Computed values

compound	symmetry	experiment	theory	absorption edge at α = 10 μm⁻¹ [eV]	reflectivity at 589 nm [%]	index of refraction n for 589 nm light	extinction coefficient at 589 nm	index of refraction n for 193 nm light	extinction coefficient at 193 nm
strontia (SrO)	P6_3/mmc	SrO (Fm-3m): refractive index = 1.871 (at 589 nm)	PBEsol	3.690	13.03	2.130	0.000	1.954	0.544